First-principles data

At the RPBE level, the (010) facet of Th2Co2Tl in Cmmm shows a nitrogen adsorption energy calculated with the RPBE functional of -1.09 eV.
At the RPBE level, the (01-18) surface of Ti4C2ON in R-3m shows a nitrogen adsorption energy calculated with the RPBE functional of -0.39 eV.
According to RPBE, the (0001) facet of Sb2Se3 in P-31m has a nitrogen adsorption energy calculated with the RPBE functional of 2.68 eV.
At the RPBE level, the (121) facet of Sc3Fe4Ge4 in Immm (slab: large) shows a nitrogen adsorption energy calculated with the RPBE functional of -1.51 eV.
At the RPBE level, the (001) facet of Mo5GeB2 in I4/mcm shows a nitrogen adsorption energy calculated with the RPBE functional of -1.58 eV.
According to RPBE, Tb3GeSe2 in Immm has a nitrogen adsorption energy calculated with the RPBE functional of 0.07 eV.
According to RPBE, the (001) facet of La4CoSn8 in Pmm2 has a nitrogen adsorption energy calculated with the RPBE functional of -0.21 eV.
At the RPBE level, the (100) surface of Eu3InO in Pm-3m shows a nitrogen adsorption energy calculated with the RPBE functional of -0.90 eV.
According to RPBE, the (121) facet of Er3Ag4Sn4 in Immm has a nitrogen adsorption energy calculated with the RPBE functional of -0.98 eV.
According to RPBE, the (104) facet of Th4SbTe3 in P4/mmm has a nitrogen adsorption energy calculated with the RPBE functional of -2.11 eV.
According to RPBE, the (001) facet of Hf4MnZn3 in P4/mmm has a nitrogen adsorption energy calculated with the RPBE functional of -2.93 eV.
According to RPBE, the (001) surface of Hf2Bi in C2/m has a nitrogen adsorption energy calculated with the RPBE functional of -2.74 eV.
At the RPBE level, the (001) facet of La4AuGe3 in Pmm2 shows a nitrogen adsorption energy calculated with the RPBE functional of -0.87 eV.
At the RPBE level, the (001) facet of LaMnSi in P4/nmm shows a nitrogen adsorption energy calculated with the RPBE functional of -0.85 eV.
At the RPBE level, the (001) facet of Ru4AlGe3 in P4/mmm shows a nitrogen adsorption energy calculated with the RPBE functional of 1.07 eV.
According to RPBE, the (100) facet of TiCoNi2 in Amm2 has a nitrogen adsorption energy calculated with the RPBE functional of -0.48 eV.
At the RPBE level, the (31-2) surface of TiNb4C4 in C2/m shows a nitrogen adsorption energy calculated with the RPBE functional of -1.93 eV.
At the RPBE level, La2AuZn3 in Fmmm shows a nitrogen adsorption energy calculated with the RPBE functional of -1.17 eV.
At the RPBE level, Nd5AsS4 in I4/m shows a nitrogen adsorption energy calculated with the RPBE functional of 0.88 eV.
At the RPBE level, the (010) facet of Ca3Zn3Ga2 in Cmcm shows a nitrogen adsorption energy calculated with the RPBE functional of -0.67 eV.
At the RPBE level, the (100) facet of Mn5Co3 in Cmmm shows a nitrogen adsorption energy calculated with the RPBE functional of -0.91 eV.
According to RPBE, the (001) facet of Ba7Au4P in Cm has a nitrogen adsorption energy calculated with the RPBE functional of -0.42 eV.
At the RPBE level, the (110) facet of Fe2CoAl4 in I4/mmm shows a nitrogen adsorption energy calculated with the RPBE functional of -0.99 eV.
At the RPBE level, the (0001) facet of Fe2Si in P-3m1 shows a nitrogen adsorption energy calculated with the RPBE functional of -0.16 eV.